DFT results

- K6Pb2O5(203) slab [P-1, triclinic], terminated by Pb (out of PbO) over a half layer of K12Pb2O8, O (out of PbO) and PbO: r2SCAN meta-GGA filled surface states above valence top 0.68 eV, empty surface states below conduction bottom 1.20 eV, tensile surface stress averaged over directions 0.2 N/m
- SrAs2O4(40-1) slab [C2, monoclinic], terminated by As over O, O, O, As, Sr, O and As: r2SCAN+rVV10 filled surface states above valence top 0.15 eV, tensile surface stress averaged over directions 0.2 N/m
- CsCu5Se3(101) slab [Pmma, orthorhombic], terminated by Cu over Se: r2SCAN meta-GGA filled surface states above valence top 0.33 eV, tensile surface stress averaged over directions 0.3 N/m
- CsSbSe2 [P21/c], (010) surface, ending in half a plane of Se over Sb, Se, Cs, Cs, Se, Sb, 2 Se and Sb: r2SCAN+rVV10 filled surface states above valence top 0.13 eV, tensile surface stress averaged over directions 0.1 N/m